## Mg2Co2Sn in P4/mbm
LDA results
net magnetic moment: 0.17 μB per atom

## Pt4CoNi in P4/nmm
PBEsol results
net magnetic moment: 0.68 μB per atom

## Pd5PtC2 in C2
MACE-MPA-0 (machine-learned potential) results
bulk modulus: 148 GPa

## RbCrVCl6 in P-31c, biaxial ε∥ = +0.5%, (0001) plane
WC results
calculated band gap: 0.48 eV

## B2 VRu, starting from the P4/mmm structure
LDA results
bulk modulus: 287 GPa

## Sn7Te in Fm-3m
MACE-MPA-0 (machine-learned potential) results
volume: 27.8 Å³ per atom

## PbVF6 in R-3
PBEsol results
net magnetic moment: 0.12 μB per atom

## Ti3GaC2 in P63/mmc
r²SCAN-L results
remark: doubtful: it includes the strain energy of another functional's geometry
formation energy: -0.92 eV per atom

## TlHBr2 in I4/mcm
WC results
volume: 26.9 Å³ per atom

## Ca3Ta2O3Te4 in P6_3
r2SCAN results
lowest optical phonon at the zone centre (negative if imaginary): -121.0 cm⁻¹

## C20H20S2 in P-1, at p = 1 GPa
TASK results
calculated band gap: 3.18 eV

## PtPd2Se6 in C2/m
HSE06 results
remark: doubtful: it includes the strain energy of another functional's geometry
formation energy: -0.36 eV per atom

## Ba3SiS in Imma
MACE-MPA-0+D3(BJ) (machine-learned potential) results
volume: 39.2 Å³ per atom

## Mn3SnGe2 in P6/mmm
r2SCAN results
net magnetic moment: 1.12 μB per atom

## AlBPSb in Pm, -3% biaxial strain in the (001) plane, other dimensions held
PBEsol results
energy relative to the unstrained cell: 19.61 meV/atom
mean in-plane stress, positive in tension: -5.837 GPa

## ScSb3Se6 in R-3m, biaxial ε∥ = +0.5%, (0001) plane
r²SCAN+rVV10 results
volume: 26.7 Å³ per atom

## Cd6TiO8 in Fm-3m, at p = 2 GPa
evGW0@PBEsol results
calculated smallest direct gap: 1.190 eV

## Al4MnPd5 in P4/mmm
SevenNet-l3i5 (machine-learned potential) results
remark: not the ground state; doubtful: it relaxed to a cell whose proportions differ from the given one's by over 8%
elastic constant C44: 43.53 GPa
Poisson's ratio (Hill average): 0.404
longitudinal speed of sound in a polycrystal: 4.661 km/s
transverse speed of sound in a polycrystal: 1.871 km/s
elastic Debye temperature: 257.7 K

## TiSnPtTe6 in R3
r²SCAN+D3(BJ) results
formation energy: -0.40 eV per atom

## VAu2 in C2/m
r2SCAN results
lattice constant a: 4.834 Å
lattice constant b: 8.477 Å
density: 15.27 g/cm³
mean distance to the nearest neighbour: 2.593 Å
β of the conventional cell: 104.3 °

## C8H9NS in P-1
HISS results
calculated band gap: 3.64 eV

## Nb7Ni6 in R-3m
r2SCAN results
volume: 14.3 Å³ per atom

## MoNi4 in R-3m
MACE-MPA-0 (machine-learned potential) results
formation energy: 0.12 eV per atom

## TiMoCN in R3m
SevenNet-0 (machine-learned potential) results
formation energy: -0.82 eV per atom

## Pt5CuP in P4/mmm, uniaxial [100] strain of +2.4%
PBEsol results
calculated band gap: 0.00 eV

## Sr2CaSe3 in Cmcm, under +1.12% shear between [001] and [010]
r2SCAN results
hole mass (harmonic mean over directions): 0.403 m_e
energy relative to the unstrained cell: 0.266 meV/atom
shear stress: 0.255 GPa

## SrRh2Se6 in P-31m
PBEsol results
bulk modulus: 77 GPa

## Cr2B3 in Cmcm
LDA+SOC results
calculated band gap: 0.00 eV

## MnFe5Co2 in Pmmm
MACE-MPA-0 (machine-learned potential) results
formation energy: 0.00 eV per atom

## Rb3KBe2Pb2 in Pm
PET-OMAD-S (machine-learned potential) results
formation energy: 0.14 eV per atom

## NbO2 in Fm-3m
MACE-MPA-0 (machine-learned potential) results
formation energy: -2.42 eV per atom
measured: Nb2O4 (I41/a): formation enthalpy = -387.8 kcal/mol (298 K)

## TaS2 in P-6m2
BEEF-vdW results
calculated band gap: 0.00 eV